Task: estimate the r2SCAN+rVV10 result for a surface O atom (bonded to Si, and to Si of the adsorbate; 0.3 Å below the adsorbate-free surface's top heavy atom) beside the adsorbed product of the step O-SiMe3* + O3 → O-SiMe2(OOOMe)* (earlier: SiMe3(NMe2) binds at O-H and loses NMe2 as HNMe2) on (101) face of alpha-cristobalite SiO₂ carrying 4.9 hydroxyls per square nanometre as single silanols (θ = 0.61 nm⁻²) (remark: the product may have lower forms).
Answer: O-Si bond distance 1.62 angstrom and O–Si bond length to the adsorbate 1.64 angstrom